compound; space group; functional; net magnetic moment [μB per atom]
L12 Pt3Y; Pm-3m; PBE; 0.00